Simulation summary

We ran DFT (r2SCAN) on monoclinic BeGePSb (space group Cc) and found that its effective mass of electrons is 0.30 m₀.